- ordered Sn0.9Si0.1 in #82: optB86b-vdW formation energy per atom 0.04 eV per atom
- Si5C in P3m1: optPBE-vdW formation energy per atom 0.26 eV per atom
- KBe2BO3F2 in R32: DFT-PBEsol formation energy per atom -2.88 eV per atom
- BaSr2Cu6Ga3 in C2/m: DFT-PBEsol formation energy per atom -0.23 eV per atom
- MgCdZn2O4 in Pmm2: DFT-PBEsol formation energy per atom -1.63 eV per atom
- HfPtCuSi2 in #119: rev-vdW-DF2 formation energy per atom -0.61 eV per atom
- YZr2Al6 in P6/mmm: DFT-HSE06 formation energy per atom -0.52 eV per atom
- Cu2RhAl3 in #65: BLYP formation energy per atom -0.49 eV per atom
- TaVCSi in #164: PET-OMAD-S (machine-learned potential) formation energy per atom -0.59 eV per atom
- TaNbAl in #107: DFT-PBEsol formation energy per atom -0.13 eV per atom
- BiSb3P4Te4 in #1: r2SCAN+D4 (remark: doubtful: it includes the strain energy of another functional's geometry) formation energy per atom 0.10 eV per atom
- CsRb2AgF4 in #44: PET-MAD-S 1.6 (machine-learned potential) formation energy per atom -2.42 eV per atom
- Mg2CdZnSe4 in #121: DFT-PBEsol formation energy per atom -0.91 eV per atom
- ScCoPdIn in F-43m: r2SCAN+rVV10 formation energy per atom -0.58 eV per atom
- MoFe2Rh in #139: BEEF-vdW (remark: doubtful) formation energy per atom 0.05 eV per atom
- HfZr2Pd in #123: r2SCAN+D3(BJ) formation energy per atom -0.36 eV per atom
- Mg2Cd3ZnSe6 in #21: DFT-r2SCAN formation energy per atom -1.00 eV per atom
- Hg4Zn4Se7S in #1: DFT-PBEsol formation energy per atom -0.44 eV per atom
- LiMgPdSn in #216: DFT-HSE06 formation energy per atom -0.68 eV per atom
- In2Al2PSb3 in #156: rev-vdW-DF2 formation energy per atom -0.13 eV per atom
- CsCaCO3F in P-6m2: DFT-r2SCAN formation energy per atom -2.58 eV per atom
- Zr2CSi in #194: DFT-HSE06 formation energy per atom -0.89 eV per atom
- aluminum niobate in #109: DFT-HSE06 formation energy per atom -2.87 eV per atom
- tetragonal barium peroxide: optPBE-vdW formation energy per atom -2.18 eV per atom; vs experimental value: formation enthalpy -144.22 kcal/mol